When Nb2Pd in I4/mcm is calculated with hybrid DFT (HSE06), the lowest optical phonon frequency at Γ (imaginary shown as negative) is 66.02 cm^-1. We ran WC on Ga3AlP2As2 in Fmm2 (applied [010]–[001] shear of +3.6%) and found that its calculated energy gap is 1.03 eV. We ran DFT (LDA) on K2Na2SnO4 in C2/m and found that its V/N is 15.3 Å^3/atom. When InGa2N2As in Imm2 (+0.75% biaxial strain in the (001) plane) is calculated with DFT (r2SCAN), the longest As–X distance (X = first-shell neighbor) is 2.556 Å and the out-of-plane strain ε_⊥ for the (001) orientation is -0.969 %. We ran rev-vdW-DF2 on CsK2Br3 in Immm and found that its relative energy vs. the P-3m1 polymorph is 11.15 meV per atom. We ran RPA@r2SCAN on Sc3AuO6 in P-1 and found that its formation energy from the elements is -2.90 eV/atom. We ran hybrid DFT (HSE06) on Mg4TaNbN6 in Cm and found that its calculated energy gap is 3.94 eV. When Sr2CrNbO6 in C2/m is calculated with r2SCAN+rVV10 (remark: not the ground state), the average electron effective mass is 0.62 m_0.